Formula, Space group, Case, Functional, Remark, Result
cubic SnNiCuPd, F-43m, at 5 gigapascals, MACE-MPA-0 (machine-learned potential), -, V/N 14 Å³ per atom
monoclinic SnPbZn2, Pm, in the Zn2PbBi lattice, revPBE, -, calculated band-gap energy 0.0 eV
cubic NaBr (sodium bromide), Fm-3m, in the AgBr lattice, DFT-LDA, -, me* 0.29 m_e
GaAs, P63/mmc, -, DFT-LDA, -, Fermi-surface average of vF 3.754 10⁵ m/s
monoclinic Al4PtCo2, Cm, in the Co2NiAl4 lattice, r2SCAN meta-GGA, -, DOS near EF (about ±0.2 eV) 0.344 states/eV per atom; spin polarisation near the Fermi level -24.09 %; largest local spin magnetic moment μ_spin 0.929 μB
cubic SnCd2SiO6, Fm-3m, -, DFT (PBE), -, calculated min. direct gap 0.292 eV
cubic Mo3In, Fm-3m, -, PET-MAD-S 1.6 (machine-learned potential), -, lowest optical phonon frequency at Γ (imaginary shown as negative) 131.9 cm-1
monoclinic ordered Ta0.5Nb0.5N, C2, uniaxial strain ε = -2.4% along [100], WC, doubtful, me* 0.48 m_e
Mo3ReS8, P-6m2, -, GFN1-xTB (tight binding), doubtful: it relaxed to a cell whose proportions differ from the given one's by over 8%, V/N 18 Å³ per atom
GeTa2C2Sn, P3m1, -, SCAN, doubtful: it includes the strain energy of another functional's geometry, enthalpy of formation 0.4 eV/atom
cubic TaDySrBaO6, F-43m, -, DFT (PBE), -, mass density 7.214 g/cm^3; avg. NN distance rNN 2.227 Å; lattice parameter along the a axis 8.489 Å; mean bond length between the Ta site and its 6 nearest neighbours 2.004 Å
CuAl5, R-3c, -, MACE-MPA-0 (machine-learned potential), without LO-TO splitting, highest phonon wavenumber at q = 0 (without LO–TO splitting) 293 cm-1